First-principles data

gaseous Mo(CH3CH2O)Cl3 | PBE0-D3(BJ)//ωB97X-D3(BJ) (remark: the singlet is spin-contaminated, so the true gap may be twice this) | energy of the singlet relative to the triplet: 34.6 kJ/mol
HZO (HfZrO<sub>4</sub>) [Pc, #7], nitrogen interstitial defect (N<sub>i</sub>), total magnetic moment 1 μB for q = -2 and 0 μB for q = -3 | r²SCAN (remark: one charge is never the lowest (negative U); the same atoms are lower as another defect) | mass-weighted displacement ΔQ between the charge states (-2/-3): 3.40 amu^½ Å | largest displacement of an atom between the charge states (-2/-3): 0.17 Å
θ-aluminum oxide [C2/m, #12], gallium-nitrogen pair (Ga<sub>Al</sub>–N<sub>O</sub>), charge -1, at a 4-fold site of O, Cs symmetry, atom: the defect's N, with 1 Ga and 3 Al as neighbours | PBEsol at r2SCAN's lattice | single-atom (Einstein) wavenumber (stiffest axis, with all other atoms held): 854 cm-1
unmodified copper (100), ordered monolayer of the phosphonic acid C12H24F3O3P (R-PO(OH)2 → RPO3H* + ½ H2, R = 12,12,12-trifluorododecyl), surface density 4.51 molecules per nm², 2 in each cell | optB88-vdW on rev-vdW-DF2 geometries (remark: not checked against measurements) | reaction energy per molecule (from the uncoated surface and the gas, negative if favourable): -3.22 eV
SiHCl3 adsorbed on Si-terminated CoSi2(111) precovered with 5.4 Co per nm², 1.12 nm² cell | r2SCAN+rVV10//rev-vdW-DF2 (remark: the same calculation in rev-vdW-DF2 missed its lab check on clean surfaces; may include the slab's own magnetism; it may split as it lands) | adsorption energy (negative if bound): -0.95 eV
amorphous In-Zn mixed oxide with a molar In-to-Zn ratio of 1:3, O atom (bonded to 1 In and 3 Zn; 2.90 Å from the defect) at an O vacancy (charge +2; the missing O was bonded to 1 In and 3 Zn; nearest metals Zn at 2.4 Å, In at 2.4 Å, Zn at 2.5 Å, Zn at 2.7 Å and Zn at 2.9 Å) | r²SCAN (remark: not checked against measurements; a learned potential made the glass; without the cell's charged background, about 0.2 eV higher per unit of positive charge; with the core hole its sign may differ) | initial-state O 1s binding-energy shift (relative to its element's mean in the defect-free film): 0.31 eV | initial-state O 1s binding-energy shift (relative to the same atom without the defect): 0.56 eV
sinoite (disilicon dinitride oxide), boron-oxygen pair (B<sub>Si</sub>–O<sub>N</sub>), charge -1, spin 1/2, about C1 symmetry, nucleus: N with 1 B at 1.54 Å and 2 Si at 1.69 to 1.71 Å, 1.54 Å from the atom with the most spin | DD-PBE0 on HSE06 geometries (remark: this charge is never the stable one) | isotropic ¹⁴N hyperfine coupling a: 51.0 MHz | axial ¹⁴N hyperfine coupling b (A∥ = a + 2b): 2.32 MHz | quadrupole coupling eQVzz/h of ¹⁴N: -2.19 MHz | net spin on the atom (in its Voronoi cell): 0.062 electrons
gas-phase DEA channel ScCl<sub>3</sub>(thf) + e⁻ → ScCl<sub>3</sub>⁻ + THF, thf: tetrahydrofuran | B2GP-PLYP-D3(BJ)//ωB97X-D3(BJ) (remark: not checked against measurements) | thermochemical threshold energy at 0 K: 0.00 eV